With r2SCAN meta-GGA, we obtain for SnZnBeSiP4 (I-4) an enthalpy of formation of -0.32 eV/atom.